Formula; Case; Theory; Remark; Result
wurtzite-structure GaN containing 16.7 at.% beryllium and 16.7 at.% titanium relative to total cations; fully relaxed, single Ga32Be8Ti8N48 SQS; DFT-LDA; not checked against measurements; piezoelectric coupling coefficient kt^2 4.7 %
amorphous InGaZnO4 of low density (5.24 g/cm³); O atom (bonded to 2 In and 1 Zn at 1.95 to 2.19 Å), defect-free, quenched sample 1; HSE06 on r²SCAN geometries; "such values missed their lab check; a learned potential made the glass"; ¹⁷O quadrupolar coupling constant C_Q 5.05 MHz
gas-phase reaction Ca(OtBu)2 → Ca(OH)(OtBu) + Me2C=CH2; -; ωB97M-V//PBE0-D3(BJ); not checked against measurements; "ΔrH(298 K) 61.5 kJ/mol; Gibbs energy change on reaction at 298 K and 1 bar 11 kJ/mol; Gibbs energy change on reaction at 500 K and 1 bar -26 kJ/mol; Gibbs energy change on reaction at 700 K and 1 bar -63 kJ/mol"
TS2 of the aqueous Si(OH)3-OSiH3 + H2O reaction assisted by HF (Si–O cleavage, cluster model of SiO2); "3 further explicit waters, etchant at 1 mol/L, associative path; at this point: H transfer"; ωB97M-V/SMD//B3LYP-D4; -; "Wiberg bond index (WBI) for the Si-O bond to the departing group 0.67; central Si atomic charge (IAO) 1.88 e; charge of the departing O atom in the intrinsic atomic orbital basis -1.02 e"